bare cubic TaN(100), distorted, C atom (bonded to 3 H and N; C-N 1.44 Å; one of 7 alike) of intact adsorbed Sn(NMe2)4, coverage 0.65 per nm² by r2SCAN ΔSCF on r2SCAN+rVV10 geometries (remark: its lab check passed, but had no case like this; the thin slab distorts; the surface is metastable, as it has a lower form; the slab is probably too thin, so it may be 0.4 eV off; at best metastable, as a reacted form is lower) => C 1s binding energy (referenced to the Fermi level, calibrated to one measured line) 286.39 eV
clean Ru(0001), C atom (bonded to 2 H, N and C) of intact adsorbed HNEtMe, θ = 0.99 nm⁻² by r2SCAN ΔSCF on r2SCAN+rVV10 geometries (remark: its lab check passed, but had no case like this) => C 1s binding energy (referenced to the Fermi level, calibrated to one measured line) 285.76 eV
hydroxylated α-Al2O3(0001) termination with 15.3 μ-OH/nm², C atom (in a molecule with no bond to the surface; bonded to 2 H and 2 C; one of 2 alike) of intact adsorbed BuNH2, θ = 0.73 nm⁻² by HSE06 ΔSCF on r2SCAN+rVV10 geometries => C 1s BE (vs. E_vac of the adsorbate-free surface, one-point calibration to experiment) 289.58 eV
bare Si0.5Ge0.5(100), with buckled dimers (p(2×2)), C atom (bonded to H, 2 C and Hf; one of 5 alike) of intact adsorbed HfCp(NMe2)3, coverage 0.82 per nm² by r2SCAN ΔSCF on r2SCAN+rVV10 geometries (remark: its lab check passed, but had no case like this; one random arrangement of the alloy; partly dissociated, with a bond stretched by over 18%; at best metastable, as a reacted form is lower) => C 1s BE (vs. E_vac of the adsorbate-free surface, one-point calibration to experiment) 289.83 eV
pristine MgO(100), C atom (in C4F5; bonded to 2 C and F; C-C 1.37 to 1.40 Å, C-F 1.42 Å) of reacted hexafluorobutadiene (split into C4F5 (on Mg and O) and F (on Mg)), θ = 0.71 nm⁻² by PBEsol ΔSCF on r2SCAN+rVV10 geometries (remark: its lab check passed, but had no case like this; other products may be lower) => C 1s BE (vs. E_vac of the adsorbate-free surface, one-point calibration to experiment) 290.91 eV
surface-hydroxylated m-HfO2(-111) (2.3 OH_t and 2.3 OH_br per nm²), C atom (in C6H17HfN3; bonded to 2 H, N and Hf) of the adsorbed product of the step O-Hf(NMe2)3* + O → O-Hf(NMe2)2(NMeCH2)* + OH (earlier: Hf(NMe2)4 binds at O-H and loses NMe2 as HNMe2), θ = 0.76 nm⁻² by r2SCAN ΔSCF on r2SCAN+rVV10 geometries (remark: its lab check passed, but had no case like this; the product may have lower forms; less sure, as electrons probably drifted into a level that the hole pulls down; about the mean of a spin-split line) => C 1s BE (vs. E_vac of the adsorbate-free surface, one-point calibration to experiment) 289.64 eV
clean anatase-TiO2(101) slab, C atom (bonded to 3 F and C; one of 2 alike) of intact adsorbed hexafluoroacetylacetone (enol), θ = 0.86 nm⁻² by PBEsol ΔSCF on r2SCAN+rVV10 geometries (remark: its lab check passed, but had no case like this; at best metastable, as a reacted form is lower) => C 1s BE (vs. E_vac of the adsorbate-free surface, one-point calibration to experiment) 297.31 eV
O(2×1)/W(110) with threefold-hollow adsorption at θ_O = 0.5, C atom (in C3H9Si; bonded to 3 H and Si; one of 3 alike) of the adsorbed product of the step SiMe3(NMe2) → SiMe3* + NMe2*, θ = 0.88 nm⁻² by PBEsol ΔSCF on r2SCAN+rVV10 geometries (remark: its lab check passed, but had no case like this; the product may have lower forms; the hole is probably overscreened in this small cell) => C 1s binding energy (referenced to the Fermi level, calibrated to one measured line) 284.42 eV
4H-SiC (11-20), clean, C atom (in C2H5S; bonded to 2 H, C and S) of reacted EtSH (split into C2H5S (on Si) and H (on C)), θ = 0.93 nm⁻² by r2SCAN ΔSCF on r2SCAN+rVV10 geometries (remark: its lab check passed, but had no case like this; other products may be lower) => C 1s BE (vs. E_vac of the adsorbate-free surface, one-point calibration to experiment) 290.12 eV, binding energy offset of the carbon 1s photoemission peak from the substrate's own peak 2.31 eV, C 1s core-level shift excluding final-state screening, relative to the same line of the substrate 1.34 eV, final-state contribution to the C 1s core-level shift relative to the substrate peak 0.97 eV
O/TiN(111) (1 ML in bulk-continuation N sites, 1/3 of the O present as OH), C atom (in C2H6In; bonded to 3 H and In; one of 2 alike) of the adsorbed product of the step O-H* + InMe3 → O-InMe2* + CH4, θ = 1.08 nm⁻² by r2SCAN ΔSCF on r2SCAN+rVV10 geometries (remark: its lab check passed, but had no case like this; an idealized termination; the product may have lower forms; the hole is probably overscreened in this small cell) => C 1s binding energy (referenced to the Fermi level, calibrated to one measured line) 284.44 eV
(2×2)-O_fcc/Ir(111) at θ_O = 0.25, C atom (bonded to 3 H and N; C-N 1.46 Å; one of 3 alike) of intact adsorbed Al(NMe2)3, θ = 0.98 nm⁻² by RPBE ΔSCF on r2SCAN+rVV10 geometries (remark: its lab check passed, but had no case like this) => C 1s binding energy (referenced to the Fermi level, calibrated to one measured line) 285.39 eV
bare NiSi(010), in the setting Pnma, whose b is the shortest axis, C atom (bonded to 3 C and N; C-C 1.52 to 1.53 Å, C-N 1.53 Å) of intact adsorbed SiH2(NHtBu)2, coverage 0.44 per nm² by RPBE ΔSCF on r2SCAN+rVV10 geometries (remark: its lab check passed, but had no case like this; the thin slab distorts; the surface is metastable, as it has a lower form) => C 1s binding energy (referenced to the Fermi level, calibrated to one measured line) 286.63 eV
metal-insulator-metal stack (amorphous Al2O3, Mo(110) electrodes, O excess of 6.2 atoms/nm²), added C atom (bonded to 5 Mo at 1.97 to 2.18 Å; in the electrode's outer plane) at interstitial C (in the electrode's outer plane) in a stack by LAK ΔSCF on r2SCAN geometries (remark: atoms' shifts narrowly missed their lab check; one small model of the interface; the stack has a lower, rebuilt form; includes a wider rearrangement of the stack; the oxide's binding energies are probably too high) => C 1s BE (vs. EF, calibrated to one measured line) 282.56 eV
hydroxylated monoclinic ZrO2(-111), with 4.5 bridging OH per nm², C atom (bonded to 3 H and N; C-N 1.45 Å) of intact adsorbed Zr(NMe2)4, coverage 0.75 per nm² by HSE06 ΔSCF on r2SCAN+rVV10 geometries (remark: its lab check passed, but had no case like this; a bond of the surface opens) => C 1s BE (vs. E_vac of the adsorbate-free surface, one-point calibration to experiment) 290.56 eV
O(2×1)/Mo(110) with threefold-hollow adsorption at θ_O = 0.5, C atom (in C13H17HfO; bonded to 3 H and O) of reacted Hf(MeCp)2Me(OMe) (split into C13H17HfO (on Mo and O) and CH3 (on Mo)), θ = 0.55 nm⁻² by RPBE ΔSCF on r2SCAN+rVV10 geometries (remark: its lab check passed, but had no case like this; other products may be lower) => C 1s binding energy (referenced to the Fermi level, calibrated to one measured line) 286.11 eV
clean Co(0001), C atom (in CH3; bonded to 3 H, and to 3 Co of the surface) of the adsorbed product of the step GaMe3 → GaMe2* + Me*, θ = 1.19 nm⁻² by r2SCAN ΔSCF on r2SCAN+rVV10 geometries (remark: its lab check passed, but had no case like this; the product may have lower forms) => C 1s binding energy (referenced to the Fermi level, calibrated to one measured line) 283.77 eV
bare Ta(110), C atom (in CO; bonded to O, and to 4 Ta of the surface) of reacted W(CO)6 (split into C5O5W (on Ta) and CO (on Ta)), coverage 0.81 per nm² by r2SCAN ΔSCF on r2SCAN+rVV10 geometries (remark: its lab check passed, but had no case like this; other products may be lower) => C 1s binding energy (referenced to the Fermi level, calibrated to one measured line) 284.08 eV
(2×1)-reconstructed Si(100) surface with each dimer atom capped by one F, C atom (bonded to 3 H and N; C-N 1.45 Å; one of 3 alike) of intact adsorbed HfCp(NMe2)3, θ = 0.85 nm⁻² by HSE06 ΔSCF on r2SCAN+rVV10 geometries (remark: its lab check passed, but had no case like this; partly dissociated, with a bond stretched by over 18%; at best metastable, as a reacted form is lower) => C 1s BE (vs. E_vac of the adsorbate-free surface, one-point calibration to experiment) 291.55 eV
(101)-oriented α-cristobalite SiO2 with 4.9 × 10¹⁴ surface OCH3 groups/cm², surface C atom (bonded to 3 H, and to Cl of the adsorbate; 0.5 Å above the adsorbate-free surface's top heavy atom) beside reacted AlCl3 (split into AlCl2 (on O) and CH3Cl (with CH3 from the slab, with no bond to the surface)), θ = 0.61 nm⁻² by PBEsol ΔSCF on r2SCAN+rVV10 geometries (remark: its lab check passed, but had no case like this; other products may be lower) => C 1s BE (vs. E_vac of the adsorbate-free surface, one-point calibration to experiment) 290.39 eV
clean Pt(111), C atom (in C12H9Co2O6; bonded to 4 C) of reacted dicobalt hexacarbonyl tert-butylacetylene (split into C12H9Co2O6 (on Pt) and H (on Pt)), θ = 0.94 nm⁻² by r2SCAN ΔSCF on r2SCAN+rVV10 geometries (remark: its lab check passed, but had no case like this; other products may be lower) => C 1s binding energy (referenced to the Fermi level, calibrated to one measured line) 284.30 eV
bare GaN(10-10), C atom (bonded to 2 F and C, and to N of the surface; one of 2 alike) of intact adsorbed hexafluorobutadiene, coverage 1.01 per nm² by r2SCAN ΔSCF on r2SCAN+rVV10 geometries (remark: its lab check passed, but had no case like this) => C 1s BE (vs. E_vac of the adsorbate-free surface, one-point calibration to experiment) 294.49 eV
p(2×2) asymmetric-dimer reconstruction of clean Ge(100), C atom (bonded to 3 C) of intact adsorbed Pt(MeCp)Me3, θ = 0.78 nm⁻² by r2SCAN ΔSCF on r2SCAN+rVV10 geometries (remark: its lab check passed, but had no case like this; partly dissociated, with a bond stretched by over 18%; at best metastable, as a reacted form is lower; less sure, as electrons probably drifted into a level that the hole pulls down) => C 1s BE (vs. E_vac of the adsorbate-free surface, one-point calibration to experiment) 289.28 eV
clean Cu(111), C atom (bonded to 3 H and C; one of 2 alike) of intact adsorbed SiH3(NEt2), θ = 1.14 nm⁻² by RPBE ΔSCF on r2SCAN+rVV10 geometries (remark: its lab check passed, but had no case like this; the hole is probably overscreened in this small cell) => C 1s binding energy (referenced to the Fermi level, calibrated to one measured line) 284.87 eV
ZnO(10-10) (wurtzite, clean surface), C atom (in C2H5Zn; bonded to 3 H and C) of the adsorbed product of the step ZnEt2 → ZnEt* + Et*, θ = 0.75 nm⁻² by r2SCAN ΔSCF on r2SCAN+rVV10 geometries (remark: its lab check passed, but had no case like this; the product may have lower forms) => C 1s BE (vs. E_vac of the adsorbate-free surface, one-point calibration to experiment) 290.05 eV
fluorinated (111) face of bixbyite-structured Y2O3 carrying 3.1 bridging fluorine atoms per square nanometer, C atom (in C5HF6O2; bonded to 3 F and C; C-F 1.33 to 1.38 Å, C-C 1.53 Å) of reacted hexafluoroacetylacetone (enol) (split into C5HF6O2 (on Y) and H (on O)), θ = 0.52 nm⁻² by r2SCAN ΔSCF on r2SCAN+rVV10 geometries (remark: its lab check passed, but had no case like this; other products may be lower; less sure, as electrons probably drifted into a level that the hole pulls down) => C 1s BE (vs. E_vac of the adsorbate-free surface, one-point calibration to experiment) 297.71 eV
AlN(0001) with a 3:4 ratio of adsorbed F to top-layer Al, C atom (bonded to 2 H, C and Zn, and to Al of the surface; C-C 1.55 Å, C-Zn 1.98 Å, C-surface Al 2.27 Å) of intact adsorbed ZnEt2, θ = 1.00 nm⁻² by r2SCAN ΔSCF on r2SCAN+rVV10 geometries (remark: its lab check passed, but had no case like this; the slab has an unscreened polarization field; the slab's own field lowers the top's lines by roughly 0.55 eV against the substrate's; at best metastable, as a reacted form is lower; a bond of the surface opens) => C 1s BE (vs. E_vac of the adsorbate-free surface, one-point calibration to experiment) 290.98 eV
clean Rh(111), C atom (in C2H5N; bonded to 2 H and N, and to Rh of the surface) of the adsorbed product of the step NMe2* → MeN=CH2* + H* (earlier: NMe2 is adsorbed alone), θ = 1.01 nm⁻² by r2SCAN ΔSCF on r2SCAN+rVV10 geometries (remark: its lab check passed, but had no case like this; the product may have lower forms) => C 1s binding energy (referenced to the Fermi level, calibrated to one measured line) 284.01 eV
β-Si3N4(0001) (6.0 OH/nm², 6.0 NH/nm²), C atom (bonded to 3 H and C; one of 2 alike) of intact adsorbed AlMe2(OiPr), θ = 0.67 nm⁻² by r2SCAN ΔSCF on r2SCAN+rVV10 geometries (remark: its lab check passed, but had no case like this; the surface is metastable, as it has a lower form) => C 1s BE (vs. E_vac of the adsorbate-free surface, one-point calibration to experiment) 289.97 eV
bare C54-TiSi2(001), C atom (bonded to 3 H and B, and to Ti of the surface; one of 2 alike) of intact adsorbed BMe3, coverage 0.64 per nm² by RPBE ΔSCF on r2SCAN+rVV10 geometries (remark: its lab check passed, but had no case like this; the thin slab distorts; the surface is metastable, as it has a lower form; a bond of the surface opens) => C 1s binding energy (referenced to the Fermi level, calibrated to one measured line) 284.30 eV
hydroxylated rutile-phase SnO2(110) with 4.7 on-top OH and 4.7 bridging OH per square nanometre, C atom (in CH4GaO; bonded to 3 H and Ga) of the adsorbed product of the step O-GaMe2* + H2O → O-GaMe(OH)* + CH4 (earlier: GaMe3 binds at O-H and loses Me as CH4), θ = 0.78 nm⁻² by r2SCAN ΔSCF on r2SCAN+rVV10 geometries (remark: its lab check passed, but had no case like this; the product may have lower forms) => C 1s BE (vs. E_vac of the adsorbate-free surface, one-point calibration to experiment) 289.34 eV
hydroxylated (111) surface of bixbyite-type In2O3 with a bridging OH coverage of 3.4 nm⁻², C atom (in C5HF6O2; bonded to H and 2 C) of reacted hexafluoroacetylacetone (enol) (split into C5HF6O2 (on In) and H (on O)), θ = 0.56 nm⁻² by r2SCAN ΔSCF on r2SCAN+rVV10 geometries (remark: its lab check passed, but had no case like this; other products may be lower) => C 1s BE (vs. E_vac of the adsorbate-free surface, one-point calibration to experiment) 289.38 eV
OH-covered β-Ga2O3(010) (terminal hydroxyl density 5.8 nm⁻², bridging hydroxyl density 5.8 nm⁻²), C atom (in C2H5Ga; bonded to 3 H and C) of the adsorbed product of the step O-H* + O-GaEt2* → (O)2GaEt* + C2H6 (earlier: GaEt3 binds at O-H and loses Et as C2H6), θ = 0.73 nm⁻² by PBEsol ΔSCF on r2SCAN+rVV10 geometries (remark: its lab check passed, but had no case like this; the product may have lower forms) => C 1s BE (vs. E_vac of the adsorbate-free surface, one-point calibration to experiment) 289.36 eV